{"compound": "the reaction CH3C(CH)CHC(CH2)CH3* + O* → CH3C(C)CHC(CH2)CH3* + OH* on Ru(0001)", "method": "rev-vdW-DF2", "remark": "not checked against measurements", "ΔE_rxn (species adsorbed separately) [eV]": 0.31}